* NiMnO3 in R3c: HSE06 energy of formation -1.55 eV per atom
* AgGaGe2O6 in C2/c: r²SCAN energy of formation -1.61 eV per atom
* Ni10Zn8PbBi2 in I4/mmm: r²SCAN energy of formation -0.15 eV per atom
* C3Bi2Se2 in C2/m, nonmagnetic calculation: r²SCAN energy of formation -0.14 eV per atom
* SmAcO2I2 in Pmma: r²SCAN energy of formation -3.02 eV per atom
* Na3LiBa4Te4F4 in P-42m: r²SCAN+rVV10 energy of formation -2.54 eV per atom
* CsThIr4Ge4 in P4mm: r²SCAN energy of formation -0.49 eV per atom
* Tl12Ru12O41 in I-4m2: r²SCAN energy of formation -1.05 eV per atom
* AgS2 in C2/m: r²SCAN+rVV10 energy of formation 0.00 eV per atom
* B-Nb2O5 in C2/c: HSE06 energy of formation -2.73 eV per atom [lab value: Nb2O5 (phase not stated): formation enthalpy = -1905 kJ/mol (298 K)]
* Er4RuOs in C2/c: r²SCAN energy of formation -0.40 eV per atom
* Ti2Mo5Bi2 in I4/mmm: rev-vdW-DF2 energy of formation -0.07 eV per atom
* TaNi2 in I4/mmm: r²SCAN energy of formation -0.32 eV per atom
* LiBO2 (lithium metaborate) in P21/c: r²SCAN energy of formation -2.55 eV per atom [lab value: formation enthalpy = -1032.2 kJ/mol (298.15 K)]
* Ba2Zr2Al7As in P-3m1: PBEsol energy of formation -0.44 eV per atom
* Mn10RhPd33I2 in Amm2: r²SCAN energy of formation -0.32 eV per atom